DFT results

1. BaSrPt [F-43m], Al incorporated on the Pt sublattice, 1 out of 8: MACE-MPA-0 (machine-learned potential) substitution energy 2.03 eV
2. BaMgAg2In [I-4m2], Cs substituting for Ba, 1 in 5: HSE06 substitution energy 1.80 eV
3. Cd2Zn4S3Se3 [Pmm2], Bi substituting for Se (site 2 of 3), 1 in 6: r2SCAN (remark: doubtful) substitution energy 3.00 eV
4. gamma′-TaCo3, Ca incorporated on the Ta sublattice, 1 out of 8: PBEsol substitution energy 3.66 eV
5. half-Heusler HfRhAs, Y incorporated on the Hf sublattice, 1 out of 8: LDA substitution energy 0.18 eV
6. Pd2AgZn [Fm-3m], Fe incorporated on the Pd sublattice, 1 out of 16: HSE06 substitution energy 1.51 eV
7. Sn7ZnO8 [Amm2], Pb substituting for Sn (site 2 of 5), 1 in 14: HSE06+D3(BJ) (remark: doubtful: it includes the strain energy of another functional's geometry) substitution energy 0.46 eV
8. GeSiC [P1], Pb substituting for Ge (site 3 of 4), 1 in 8: HSE06 substitution energy 1.55 eV
9. Nb3Au2 [I4/mmm], Ru incorporated on the Au sublattice, 1 out of 10: r2SCAN+rVV10 substitution energy 0.51 eV
10. Hg2STe [I-42d], I substituting for S, 1 in 8: PET-MAD-S 1.6 (machine-learned potential) substitution energy -0.35 eV
11. platinum [Fm-3m], substitutional Sb atom, 1 out of 27: vdW-DF2 (remark: doubtful) substitution energy -0.19 eV
12. In4AlP3Sb2 [I-4m2], Te incorporated on the Sb sublattice, 1 out of 6: r2SCAN substitution energy 0.47 eV
13. Sc5CoZn4 [P4/mmm], Hg substituting for Zn (8-fold site), 1 in 16: SOGGA (remark: doubtful: it includes the strain energy of another functional's geometry) substitution energy -0.32 eV
14. CrCoGe [P63/mmc], Ga incorporated on the Ge sublattice, 1 out of 12: r2SCAN (remark: doubtful) substitution energy 0.13 eV
15. Ti2PdNiSi4 [Pm], W incorporated on the Ti sublattice (7-fold site), 1 out of 8: PET-MAD-S 1.6 (machine-learned potential) (remark: doubtful: it relaxed to a cell whose proportions differ from the given one's by over 8%) substitution energy 1.98 eV
16. Ni2AuSn4 [R-3m], Ag incorporated on the Ni sublattice, 1 out of 8: r2SCAN substitution energy 1.15 eV